Computed values

Compound	Symmetry	Case	Theory	Remark	Result
Rh	Fm-3m, no. 225	decohesion at a (111) layer of interstitial hydrogen atoms, 8.0 H atoms/nm² (1 per 2 primitive surface cells), charge-neutral supercell, cleaved between atomic layers 2.19 Å apart	r²SCAN	-	decohesion stress at 0.25 Å opening without atomic relaxation 25.0 GPa; decohesion stress at 0.45 Å opening without atomic relaxation 29.0 GPa; decohesion stress at 0.65 Å opening without atomic relaxation 27.2 GPa; decohesion stress at 0.9 Å opening without atomic relaxation 21.9 GPa; decohesion stress at 1.4 Å opening without atomic relaxation 11.5 GPa; decohesion stress at 2.2 Å opening without atomic relaxation 3.55 GPa
Bi2Se3	R-3m, no. 166	cleavage fracture on (0001) planes, tetradymite structure, cleaved between atomic planes 2.80 Å apart, Se-terminated on both sides	r²SCAN+rVV10	-	decohesion stress at 1.4 Å opening without atomic relaxation 1.00 GPa; decohesion stress at 1.9 Å opening without atomic relaxation 0.72 GPa; decohesion stress at 2.6 Å opening without atomic relaxation 0.42 GPa; decohesion stress at 3.6 Å opening without atomic relaxation 0.20 GPa
IrAl3	P63/mmc	cleavage on the (01-12) plane, Na3As-type structure, cut between atomic planes 0.89 Å apart, with Ir and Al outermost on both sides	r²SCAN	-	decohesion stress at 1.4 Å opening without atomic relaxation 12.2 GPa; decohesion stress at 1.9 Å opening without atomic relaxation 5.92 GPa; decohesion stress at 2.6 Å opening without atomic relaxation 2.32 GPa; decohesion stress at 3.6 Å opening without atomic relaxation 0.80 GPa
MoP	P-6m2, no. 187	cleavage fracture on (10-10) planes, WC-type, cleaved between atomic layers 1.87 Å apart to give P- and Mo-terminated surfaces	r²SCAN	r2SCAN probably overstates the clean faces' magnetism	decohesion stress at 0.15 Å opening without atomic relaxation 21.8 GPa; decohesion stress at 0.3 Å opening without atomic relaxation 33.7 GPa; decohesion stress at 0.45 Å opening without atomic relaxation 38.5 GPa; decohesion stress at 0.54 Å opening without atomic relaxation 39.2 GPa; decohesion stress at 0.6 Å opening without atomic relaxation 38.9 GPa; decohesion stress at 0.8 Å opening without atomic relaxation 35.6 GPa